Computed values

When PdLiKCl<sub>6</sub>(11-20) surface in P312 (thickness t = 6.3 Å) is calculated with HISS (remark: doubtful: it includes the strain energy of another functional's geometry), the surface energy is 0.1 J/m². When Ge substituting for Al in SrNi3Al2 in P6/mmm (1 in 12) is calculated with OFR2 (remark: doubtful: it includes the strain energy of another functional's geometry), the energy of substitution is -0.1 eV. We ran GGA-PBEsol on TaNbMoP3 in Cm and found that its density of states within about 0.2 eV of the Fermi energy is 0.387 states/eV per atom, its shear modulus (VRH average) is 134.5 GPa, its VRH Young's modulus is 333.9 GPa, its ν<sub>H</sub> is 0.242, its longitudinal sound speed in the polycrystalline material is 6.811 km s⁻¹ and its polycrystalline transverse sound velocity is 3.975 km s⁻¹. We ran SOGGA11 on a neutral vacant O site (site 3 of 5) in ScBaNaSi<sub>2</sub>O<sub>7</sub> in P2<sub>1</sub>/m (24-atom supercell, elemental reference states) and found that its formation energy E<sub>f</sub> is 5.3 eV. We ran HSE06 hybrid DFT on a Sr-for-La substitution in LaGe<sub>2</sub>NbO<sub>8</sub> in I-4 (site fraction 1/4) and found that its calculated largest eigenvalue gap in the neighborhood of the Fermi level is 4.020 eV and its calculated energy gap between occupied and unoccupied states is 0.000 eV. We ran r2SCAN meta-GGA on a neutral Sn vacancy (7-fold site) in Co3Sn7 in Im-3m (40-atom cell) and found that its average outward movement of the atoms coordinating the defect site is -0.199 angstrom and its maximum host-atom displacement is 0.520 angstrom. When a Cu atom occupying an Au lattice site (8-fold site) in Y3MnAu5 in R-3 (1 in 20) is calculated with optPBE-vdW, the density of states within about 0.4 eV of the Fermi energy is 0.636 states/eV per atom, the spin polarization ratio near the Fermi energy is -11.73 %, the total spin moment per cell is 15.47 μB and the maximum site-projected spin moment is 3.790 μB. When Si substituting for V in A15 V3Pd in Pm-3n (1 in 24) is calculated with r2SCAN meta-GGA, the lattice constant a is 4.776 angstrom, the average nearest-neighbor distance at the 14-coordinate dopant site is 2.775 angstrom and the atomic volume change ΔΩ/Ω<sub>0</sub> is -0.338 %.